First-principles data

crystal	case	theory	remark	result
HCOOH adsorbed on Ir(111) precovered with 7.8 CO per nm²	1.03 nm² cell	rev-vdW-DF2	-	nearest surface Ir distance from adsorbate O 2.21 Å; r_max(O–C), adsorbate-internal bonds 1.30 Å; internal C-H bond length of the adsorbate 1.10 Å; internal O-H bond length of the adsorbate 1.02 Å
O2 adsorbed on bare IrO2(110)	coverage 0.83 per nm², intact	r²SCAN+rVV10	the program warned about an electronic state; the thin slab distorts	minimum O-Ir distance between adsorbate O and surface Ir 2.00 Å; maximum adsorption-induced O–O bond length change 0.161 Å